LDA+SOC gives Ti₃Mg₅ in #47 a net magnetic moment of 0.1 μB per atom.
DFT-r2SCAN gives MgMn2O3 in C2/m a net magnetic moment of 0.0 μB per atom.
PBEsol+SOC predicts that Co2FeAl in Fm-3m (-3% biaxial strain in the (001) plane) has a net magnetic moment of 1.2 μB per atom. In experiments on unstrained Co2FeAl (L2_1, Fm-3m), the saturation moment per atom is 1.32 μB (4 K).
WC gives CoMoN2 in P63/mmc (on the lattice of CdMoN2) a net magnetic moment of 0.7 μB per atom.
DFT-r2SCAN gives Mn₂AlIn in #123 a net magnetic moment of 1.7 μB per atom.
DFT-r2SCAN gives CsCoS₂ in #71 (-3.6% uniaxial strain along [001], other dimensions held) a net magnetic moment of 0.9 μB per atom.
AM05 predicts that ZrTiFeAl₃ in #160 has a net magnetic moment of 0.2 μB per atom.
DFT-PBEsol predicts that rhombohedral BiFeO₃ in #161 (+1% biaxial strain in the (10-10) plane) has a net magnetic moment of 0.0 μB per atom. Experiment gives BiFeO3 (perovskite) a saturation moment per atom of 0.01 μB (in a saturating field, 5 K, weak ferromagnetism of canted antiferromagnet, epitaxial film, SQUID magnetometry).
HISS gives CrWCl₂F₄ in #12 a net magnetic moment of 0.2 μB per atom.
AM05 gives B19 TiAu in #51 a net magnetic moment of 0.2 μB per atom.
optB86b-vdW+SOC predicts that FeGe₂ in #69 has a net magnetic moment of 0.0 μB per atom.
DFT-r2SCAN predicts that ScMn₅ in #216 (remark: not the ground state; doubtful) has a net magnetic moment of 1.7 μB per atom.
HISS predicts that CuBi₂CrO₆ in #12 has a net magnetic moment of 0.3 μB per atom.
DFT-PBEsol predicts that MnRh2Ga in Fm-3m (-1.5% uniaxial strain along [001]) has a net magnetic moment of 1.0 μB per atom.
DFT-r2SCAN gives Cr₂Fe₃CoGa₂C₂ in #69 a net magnetic moment of 1.1 μB per atom.
DFT-PBEsol predicts that Fe2CoPt2Ni in P4mm has a net magnetic moment of 1.5 μB per atom.